DFT results

Compound & System & Theory & Remark & Ti–H bond length [Å] & d$_{min}$(Ti–Si) [Å] & Longest Ti–Si bond [Å] & d(Ti–C_ads) [Å] & d(Ti–Si_ads) [Å] \\
\hline
clean C54-TiSi$_{2}$(001) & surface Ti atom (bonded to H and 8 Si, and to C and Si of the adsorbate; level with the adsorbate-free surface's top heavy atom) beside reacted SiMe3(OMe) (split into C3H9Si (on Si and Ti) and CH3O (on Ti)), adsorption density 0.64 nm⁻² & r2SCAN+rVV10 & the thin slab distorts; the surface is metastable, as it has a lower form; other products may be lower & 2.13 & 2.55 & 2.90 & 2.59 & 2.90 \\